compound; space group; system; method; remark; result; observed
Bi2Te3; R-3c; -; DD-RSH-CAM; -; theoretical band gap 0.7 eV; Bi2Te3 (R-3m): band gap = 0.15 eV (0 K)
In₃GaP₂As₂; Amm2, no. 38; -; AM05; doubtful: the gap is so narrow that the bands may be crossed or inverted; theoretical band gap 0.1 eV; -
GaGe₅; P6̄m2, no. 187; -; DFT (r2SCAN); -; volume 19 Å³/atom; -
Ta₂Ru₂CN₃; Pmm2, no. 25; -; DFT (PBEsol); -; "density of states within about 0.2 eV of the Fermi level 0.480 states/eV per atom; shear modulus (Hill average) 171.5 GPa; Young's modulus (Hill average) 440.2 GPa; Poisson's ratio (Hill average) 0.283; longitudinal speed of sound in a polycrystal 6.690 km/s; transverse speed of sound in a polycrystal 3.679 km/s"; -
SrIr₃B₂; P6/mmm, no. 191; -; DFT-LDA; -; volume 13 Å³/atom; -
Mg₂ScSn; P4/mmm, no. 123; at 4 gigapascals; DFT-LDA; -; theoretical band gap 0.0 eV; -
Sr2CuO2Cl; R-3m; -; DFT (r2SCAN); -; "elastic constant C33 88.82 GPa; elastic constant C44 17.78 GPa; Poisson's ratio (Hill average) 0.335; longitudinal speed of sound in a polycrystal 4.595 km/s; transverse speed of sound in a polycrystal 2.288 km/s; elastic Debye temperature 275.4 K"; -
ZrPtGeSi; Pmn21; -; SG4; -; density of states within about 0.2 eV of the Fermi level 0.258 states/eV per atom; -
SrYPtGa; Amm2, no. 38; fixed CaYPtGa cell; DFT (r2SCAN); -; "mean distance to the nearest neighbour 2.799 Å; mean distance from the Sr site to its 7 nearest neighbours 3.141 Å"; -
Mg2CdZnSe3S; Cm; -; DFT (r2SCAN); -; volume 25 Å³/atom; -
Cs₂KRbAu₄Se₄; Imm2, no. 44; uniaxially strained by +2% along [100]; DFT (r2SCAN); without LO-TO splitting; highest zone-center phonon frequency 230 cm-1; -
Al2GaAs3; R3; -; hybrid DFT (HSE06); -; theoretical band gap 1.9 eV; -
Sc₂InN₃; P3̄m1, no. 164; at 2 gigapascals; r2SCAN0; -; volume 12 Å³/atom; -
Li₂HfCl₆ (lithium hafnium chloride); R3̄, no. 148; uniaxially strained by -3% along [112̄0]; HSE06+D3; -; theoretical band gap 5.5 eV; -
K₂Li₂PbO₄; C2/m, no. 12; -; DFT (PBEsol); -; formation energy -1.5 eV/atom; -
Ga₂BiSbS₈; Cmmm, no. 65; -; DFT (PBEsol); without LO-TO splitting; highest zone-center phonon frequency 344 cm-1; -